crystal, symmetry, system, functional, remark, result
Cu2LaLuO2Se2, P4mm, "Cu_Lu^{0} center, supercell size: 32 atoms", TM, "doubtful: the moment doesn't fit the electron count, so bands are partly filled on this k-mesh", total spin magnetic moment of the cell 1.012 μB; largest single-site spin moment (m_max) 0.583 μB
Mg2CdS2Se, Cmc21, "(100) surface, 12.3 Å film", r²SCAN, -, ionisation energy 6.4 eV